First-principles data

Within PBE+D3(BJ), monoclinic ordered WS1.5Se0.5 (Cm, No. 8) is found to have a cell volume per atom of 18 A^3/atom. Within PBE, rhombohedral YInGa2Al4O12 (R3, No. 146) is found to have a cell volume per atom of 10 A^3/atom. Within PBE, tetragonal MnCoNi6 intermetallic (P4/mmm, No. 123) is found to have a cell volume per atom of 11 A^3/atom. Within PBE+D3, CdPO3 (R3) is found to have a cell volume per atom of 16 A^3/atom. trigonal ZnHg3S2Te2 (P3m1, No. 156) was studied in PBEsol, where its cell volume per atom equals 28 A^3/atom. Within LDA, trigonal ordered W0.5Mo0.5N (P3m1, No. 156) is found to have a cell volume per atom of 10 A^3/atom. Within SevenNet-l3i5 (machine-learned potential), monoclinic ordered Hg0.125Zn0.875Se (Pm, No. 6) is found to have a cell volume per atom of 25 A^3/atom. Within MACE-MPA-0 (machine-learned potential), orthorhombic palladium nickel germanide (PdNiGe2) (Pmn21, No. 31) is found to have a cell volume per atom of 15 A^3/atom. orthorhombic ordered Mg0.75Zn0.25S (Cmmm, No. 65) was studied in PET-OMAD-S (machine-learned potential), where its cell volume per atom equals 17 A^3/atom. trigonal PdNiIn3 intermetallic (P3m1, No. 156) was studied in PET-OMat-S (machine-learned potential), where its cell volume per atom equals 19 A^3/atom. Within SevenNet-0 (machine-learned potential), orthorhombic Pb6ZnSnSe3Te5 (Amm2, No. 38) is found to have a cell volume per atom of 32 A^3/atom. Within rigid-ion Morse (force field), tetragonal ordered Sn0.5Ge0.5O2 (P-421m, No. 113) is found to have a cell volume per atom of 11 A^3/atom.